First-principles data

transition-state theory on RPBE//r²SCAN+rVV10 predicts that the reaction PH2* → PH* + H* (decomposition of an adsorbed fragment; the group's H moves to a surface C atom that is bonded to its site) at two bonded surface atoms (C-PH2 and bare C) on otherwise H-terminated C(110) diamond surface (periodic cell with a 1.07 nm² cross section) (remark: r2SCAN+rVV10 missed its lab check on barriers) has a log10 of the rate constant of crossing the barrier in s⁻¹ (700 °C) of 9.7, a log10 of the rate constant of crossing the barrier in s⁻¹ (900 °C) of 10.3 and a log10 of the rate constant of crossing the barrier in s⁻¹ (1100 °C) of 10.7. transition-state theory on HSE06-D3(BJ)//r²SCAN+rVV10 predicts that the etch step *OH + *OH → *O + H2O(g) (H2O forming from OH and a neighbouring OH; once the site has reacted with 2 HF) on bare monoclinic ZrO2(-111) (1.33 nm² cell) (remark: not checked against measurements; the initial surface may have a lower form; the products lie above the transition state) has a log10 of the rate constant of crossing the barrier in s⁻¹ (25 °C) of -13.2, a log10 of the rate constant of crossing the barrier in s⁻¹ (250 °C) of -1.8 and a log10 of the rate constant of crossing the barrier in s⁻¹ (600 °C) of 4.3. transition-state theory on HSE06-D3(BJ)//r²SCAN+rVV10 gives the etch step (*N)SiF3 + HF(g) + NH3(g) → *NH + NH3(g) + SiF4(g) (HF breaking the last Si-N back bond, with NH3 as the proton's relay; once the site has reacted with 2 HF) on (0001) face of beta-Si3N4 bearing 6.0 fluorine atoms and 6.0 NH groups per square nanometer (periodic slab with a lateral area of 1.50 nm²) (remark: r2SCAN+rVV10 missed its lab check on barriers; this method's largest rise lies between other states) a log10 of the rate constant of crossing the barrier in s⁻¹ (from an intermediate, 25 °C) of -4.6, a log10 of the rate constant of crossing the barrier in s⁻¹ (from an intermediate, 250 °C) of 2.9 and a log10 of the rate constant of crossing the barrier in s⁻¹ (from an intermediate, 600 °C) of 7.0. transition-state theory on r²SCAN+rVV10 gives the reaction O-TiCl3* + H2O → O-TiCl2(OH)* + HCl (co-reactant's ligand exchange; following O-H* + TiCl4 → O-TiCl3* + HCl; the grafted Ti is bonded to one O and two OH of the surface) on hydroxylated α-Al2O3(0001), with 15.3 bridging OH per nm² (1.37 nm² cell) (remark: this method missed its lab check on barriers; the products lie above the transition state) a log10 of the rate constant of crossing the barrier in s⁻¹ (from the adsorbed state, 300 °C) of 4.6 and a log10 of the rate constant of crossing the barrier in s⁻¹ (from the adsorbed state, 400 °C) of 5.7. transition-state theory on rev-vdW-DF2//r²SCAN+rVV10 predicts that the etch step (*Ge)SiH3 + HF(g) + H2O(g) → *GeH + H2O(g) + SiH3F(g) (HF breaking the last Si-Ge back bond, with H2O as the proton's relay) on Ge(111) surface with each topmost Ge atom bonded to one H atom (periodic slab with a lateral area of 1.25 nm²) (remark: r2SCAN+rVV10 missed its lab check on barriers) has a log10 of the rate constant of crossing the barrier in s⁻¹ (from the adsorbed state, 25 °C) of -4.6, a log10 of the rate constant of crossing the barrier in s⁻¹ (from the adsorbed state, 250 °C) of 1.5 and a log10 of the rate constant of crossing the barrier in s⁻¹ (from the adsorbed state, 600 °C) of 4.7. transition-state theory on ωB97M-V//r²SCAN+rVV10 predicts that the reaction OH* + tBuOH → OtBu* + H2O (surface group's replacement) on hydroxylated TiO2 (anatase) (001), 4.7 terminal OH/nm^2 (1.28 nm² slab cell) (remark: not checked against measurements; the products lie above the transition state) has a log10 of the rate constant of crossing the barrier in s⁻¹ (from the adsorbed state, 100 °C) of 9.9, a log10 of the rate constant of crossing the barrier in s⁻¹ (from the adsorbed state, 200 °C) of 10.6, a log10 of the rate constant of crossing the barrier in s⁻¹ (from the adsorbed state, 300 °C) of 11.0 and a log10 of the rate constant of crossing the barrier in s⁻¹ (from the adsorbed state, 400 °C) of 11.4. transition-state theory on r²SCAN+rVV10 predicts that the etch step *RuO2 + *F → RuO2F(g) (the Ru is an adatom, and takes F from the terrace) on Ru(10-10) with a terrace F coverage of 1.1 nm⁻² (lateral cell area of 0.92 nm²) (remark: not checked against measurements; its electronic state is in doubt; r2SCAN+rVV10's magnetism here may be an artefact; the products lie above the transition state) has a log10 of the rate constant of crossing the barrier in s⁻¹ (25 °C) of -0.1, a log10 of the rate constant of crossing the barrier in s⁻¹ (250 °C) of 5.3 and a log10 of the rate constant of crossing the barrier in s⁻¹ (600 °C) of 8.2. transition-state theory on RPBE//r²SCAN+rVV10 predicts that the reaction PH2C(CH3)3(g) → PHC(CH3)3* + H* (dissociative adsorption; PHC(CH3)3 goes to the Al atom and H to the As atom) at two bonded surface atoms (bare Al and bare As) on AlAs(110) (clean surface) (periodic cell with a 1.36 nm² cross section) (remark: r2SCAN+rVV10 missed its lab check on barriers) has a log10 of the rate constant of crossing the barrier in s⁻¹ (from the adsorbed state, 400 °C) of 3.3, a log10 of the rate constant of crossing the barrier in s⁻¹ (from the adsorbed state, 550 °C) of 5.1 and a log10 of the rate constant of crossing the barrier in s⁻¹ (from the adsorbed state, 700 °C) of 6.3. transition-state theory on r²SCAN+rVV10 gives the etch step *Ti + *I → TiI(g) (the Ti is an adatom, and takes I from the terrace) on Ti(0001) with a terrace I coverage of 0.8 nm⁻² (lateral cell area of 1.19 nm²) (remark: not checked against measurements; r2SCAN+rVV10's magnetism here may be an artefact; the products lie above the transition state) a log10 of the rate constant of crossing the barrier in s⁻¹ (25 °C) of 10.8, a log10 of the rate constant of crossing the barrier in s⁻¹ (250 °C) of 11.4 and a log10 of the rate constant of crossing the barrier in s⁻¹ (600 °C) of 11.7. transition-state theory on r²SCAN+rVV10 gives the reaction AsH2C(CH3)3(g) + CH3* → AsHC(CH3)3* + CH4(g) (exchange with a surface group; the molecule's H atom bonds to the surface group's C atom, and the rest of the molecule stays on the surface) at a surface Ga atom on otherwise clean GaAs(110) (a neighbouring As bears H, 1.35 nm² cell) (remark: not checked against measurements) a log10 of the rate constant of crossing the barrier in s⁻¹ (from the adsorbed state, 400 °C) of 3.8, a log10 of the rate constant of crossing the barrier in s⁻¹ (from the adsorbed state, 550 °C) of 5.3 and a log10 of the rate constant of crossing the barrier in s⁻¹ (from the adsorbed state, 700 °C) of 6.4. transition-state theory on RPBE//r²SCAN+rVV10 predicts that the reaction Cl* + SiH3* → SiH3Cl (ligand's removal by a reducing agent's fragment; following SiH3Cl → SiH3* + Cl*; the grafted Si is bonded to one Al of the surface) on Al(111) clean surface (1.10 nm² slab cell) (remark: not checked against measurements) has a log10 of the rate constant of crossing the barrier in s⁻¹ (100 °C) of -3.6, a log10 of the rate constant of crossing the barrier in s⁻¹ (200 °C) of -0.4, a log10 of the rate constant of crossing the barrier in s⁻¹ (300 °C) of 1.8 and a log10 of the rate constant of crossing the barrier in s⁻¹ (400 °C) of 3.3. transition-state theory on RPBE//r²SCAN+rVV10 predicts that the etch step *TaOCl + *Cl → TaOCl2(g) (the Ta is an adatom, and takes Cl from the terrace) on Ta(110) with a terrace Cl coverage of 0.8 nm⁻² (lateral cell area of 1.23 nm²) (remark: not checked against measurements; a higher saddle may lie on the way; the products lie above the transition state) has a log10 of the rate constant of crossing the barrier in s⁻¹ (25 °C) of -4.3, a log10 of the rate constant of crossing the barrier in s⁻¹ (250 °C) of 2.9 and a log10 of the rate constant of crossing the barrier in s⁻¹ (600 °C) of 6.8.